{"formula": "Ti4Co2AgIn4", "sg": "P2/m", "case": "-1.2% biaxial strain in the (001) plane", "xc": "r2SCAN", "largest Ti–ligand distance in the first coordination shell [Å]": 2.507, "lattice strain perpendicular to the (001) planes [%]": 0.959}
{"formula": "HfWTi2Si4", "sg": "Pmm2", "case": "at 6 GPa", "xc": "r2SCAN", "largest Ti–ligand distance in the first coordination shell [Å]": 3.021, "change in cell volume [%]": -3.631}
{"formula": "Hf₂ZrTiN₄", "sg": "C2/m", "case": "-1.5% biaxial strain in the (100) plane", "xc": "r2SCAN", "largest Ti–ligand distance in the first coordination shell [Å]": 2.228, "lattice strain perpendicular to the (100) planes [%]": 1.201}
{"formula": "ZrTi₅S₈", "sg": "Cmmm", "case": "+1.5% uniaxial strain along [001]", "xc": "r2SCAN", "largest Ti–ligand distance in the first coordination shell [Å]": 2.502, "mean transverse strain ε_trans [%]": -0.414}
{"formula": "TiMoGe", "sg": "Pnma", "case": "at 5 GPa", "xc": "r2SCAN", "largest Ti–ligand distance in the first coordination shell [Å]": 3.026, "change in cell volume [%]": -2.550}
{"formula": "TiWO₅", "sg": "Amm2", "case": "-1% biaxial strain in the (010) plane", "xc": "r2SCAN", "largest Ti–ligand distance in the first coordination shell [Å]": 1.996, "lattice strain perpendicular to the (010) planes [%]": 0.543}
{"formula": "Ti₅Al", "sg": "Cmmm", "case": "-0.8% biaxial strain in the (001) plane", "xc": "r2SCAN", "largest Ti–ligand distance in the first coordination shell [Å]": 2.899, "lattice strain perpendicular to the (001) planes [%]": 0.929}
{"formula": "Ti7W5", "sg": "Cmmm", "xc": "r2SCAN", "largest Ti–ligand distance in the first coordination shell [Å]": 3.510}
{"formula": "ZrTiTe₄", "sg": "P2/m", "case": "-1% uniaxial strain along [001]", "xc": "r²SCAN+D3(BJ)", "largest Ti–ligand distance in the first coordination shell [Å]": 2.793, "mean transverse strain ε_trans [%]": 0.216}
{"formula": "K₂Ti₄O₉", "sg": "C2/m", "case": "at 4 GPa", "xc": "HSE06", "largest Ti–ligand distance in the first coordination shell [Å]": 2.207, "change in cell volume [%]": -4.947}
{"formula": "CsUTiTe5", "sg": "Pmma", "case": "+0.8% biaxial strain in the (001) plane", "xc": "PBEsol", "largest Ti–ligand distance in the first coordination shell [Å]": 3.058, "lattice strain perpendicular to the (001) planes [%]": -0.365}
{"formula": "TiVN₂", "sg": "C2/m", "case": "+1.5% uniaxial strain along [001]", "xc": "r2SCAN", "largest Ti–ligand distance in the first coordination shell [Å]": 2.169, "mean transverse strain ε_trans [%]": -0.359}
{"formula": "TiSn₃S₄Se₄", "sg": "Pm", "case": "-1.5% uniaxial strain along [010]", "xc": "r²SCAN+rVV10", "largest Ti–ligand distance in the first coordination shell [Å]": 2.648, "mean transverse strain ε_trans [%]": 0.444}
{"formula": "Ti₃CoPd₂Ge₃", "sg": "Amm2", "case": "-0.5% biaxial strain in the (001) plane", "xc": "r2SCAN", "largest Ti–ligand distance in the first coordination shell [Å]": 3.400, "lattice strain perpendicular to the (001) planes [%]": 0.495}
{"formula": "Hf₃TiPt₆", "sg": "Amm2", "case": "+0.5% biaxial strain in the (001) plane", "xc": "r2SCAN", "largest Ti–ligand distance in the first coordination shell [Å]": 3.442, "lattice strain perpendicular to the (001) planes [%]": -0.396}
{"formula": "Ti₂CrCN₂", "sg": "Fmm2", "case": "at 8 GPa", "xc": "r2SCAN", "largest Ti–ligand distance in the first coordination shell [Å]": 2.159, "change in cell volume [%]": -2.682}